* CuZn2La2 [C2/m]: HSE06 hybrid DFT volume per atom 23.9 Å³ per atom
* HfTi3C2N2 [R-3m]: HSE06 hybrid DFT formation energy from the elements -1.41 eV/atom
* AuGdOSe [P4/nmm]: r²SCANh total magnetic moment per atom 1.75 μB/atom
* BiAg3Rb2KSb [R3m]: DFT (PBEsol) electron band mass 0.29 m_e
* NbB2 [P63/mmc], on the lattice of WB2: r2SCAN meta-GGA compression modulus 371 GPa
* Ni2Ba3O5 [Cmmm]: DFT (PBEsol) volume per atom 15.6 Å³ per atom
* AlPt2Mn [Cmmm], (010) in-plane biaxial strain of +3%: PBEsol+SOC (remark: not the ground state) total magnetic moment per atom 1.05 μB/atom
* C2H6Cd [P2_1/c], at 0.5 GPa: vdW-DF calculated energy gap 3.96 eV
* alpha-V2O5 [Pmmn]: r2SCAN meta-GGA electron band mass 2.76 m_e
* AcLi2NaP2 [P-3m1]: PET-OMat-S (machine-learned potential) elastic constant C44 43.94 GPa, Hill-averaged Poisson ratio 0.176, isotropic aggregate VP 4.780 km s⁻¹, transverse elastic wave velocity in the polycrystal 2.998 km s⁻¹, Debye characteristic temperature from elastic data 360.0 K
* ordered Hf0.5Zr0.5VSe4 [P2/m], at 4 GPa: v2-sregTM electronic DOS in a window of about ±0.4 eV centered on the Fermi energy 0.445 states/eV per atom, spin polarization near the Fermi level 62.20 %, maximum site-projected spin moment 1.252 Bohr magnetons
* Ni3Pt5 [Cmmm], spin-polarized, FM: DFT (PBEsol) electronic DOS in a window of about ±0.4 eV centered on the Fermi energy 1.513 states/eV per atom, spin polarization near the Fermi level -28.87 %, maximum site-projected spin moment 0.645 Bohr magnetons
* ordered Mg0.5Cd0.25Zn0.25S [Cm], Cm configuration: r2SCAN meta-GGA volume per atom 22.4 Å³ per atom
* ordered W3Te0.5S1.5 [Amm2]: SCAN electronic DOS in a window of about ±0.2 eV centered on the Fermi energy 0.690 states/eV per atom
* Ti3VS4Te4 [P3m1], cell parameters taken from VSn3S4Te4: HSE06 hybrid DFT maximum site-projected spin moment 1.958 Bohr magnetons
* C6Cl6 [P21/c]: r²SCAN+D3(BJ) calculated direct band gap 3.635 eV